Computed values

Crystal, Case, Theory, Remark, Result
"bare TaN(100), cubic phase, distorted", "MoCl5 adsorbed on a full inhibitor layer of pyridine (bound by pyridine → C5H4N* + ½ H2; 5.2 per nm²), less one molecule per cell,, slab cell with a surface area of 1.54 nm²", optB88-vdW//r²SCAN+rVV10, "not checked against measurements; its electronic state is in doubt; the adsorbed precursor is ionized, so this holds only at about one per cell; the ideal slab's distortion is peculiar to this cell", molecular adsorption energy (negative if bound) -2.23 eV
bare cobalt(0001), "reaction [C4H9O3P]H* + Hf(NMe2)4 → [C4H9O3P]Hf(NMe2)3* + HNMe2 (Hf(NMe2)4 = tetrakis(dimethylamido)hafnium) at a full inhibitor layer of butylphosphonic acid (bound by BuPO3H2 → PC4H10O3* + ½ H2; 5.4 per nm²), less one molecule per cell,, slab cell with a surface area of 1.47 nm²", optB88-vdW//r²SCAN+rVV10, not checked against measurements, reaction energy (from the separated reactants to the adsorbed products) 0.90 eV; reaction energy (from the separated reactants to the separated products) 0.63 eV
hexagonal-phase La2O3(0001) hydroxylated to 10.0 OH groups/nm², "reaction Ru(tmm)(CO)3 → Ru(tmm)(CO)2* + CO (Ru(tmm)(CO)3 = tricarbonyl(trimethylenemethane)ruthenium), slab cell with a surface area of 1.20 nm²", optB88-vdW//r²SCAN+rVV10, "r2SCAN+rVV10 missed its lab check on barriers; a lower path may exist; other bonds change too; the slab has a lower form; the surface has many forms, and lower ones may exist", transition-state energy (relative to the separated reactants) 0.65 eV
amorphous HfO2 with 6.7 OH per nm², "reaction C6H4N3* + H2O → benzotriazole + OH* at a full inhibitor layer of benzotriazole (bound by benzotriazole + OH* → C6H4N3* + H2O; 4.2 per nm²), 1.19 nm² cell, gas at 10 Pa", transition-state theory on HSE06-D3(BJ)//r²SCAN+rVV10, r2SCAN+rVV10 missed its lab check on layers' densities and losses; one patch of a glass that a learned potential made, Arrhenius activation energy of the reaction from the adsorbed state (250 °C) 0.18 eV; log10 of the rate constant of the reaction from the adsorbed state in s⁻¹ (250 °C) 10.7; Arrhenius activation energy of desorption of the gaseous product (250 °C) 0.95 eV; log10 of the rate constant of desorption of the gaseous product in s⁻¹ (250 °C) 9.6; log10 of the reaction probability per collision (250 °C) -1.1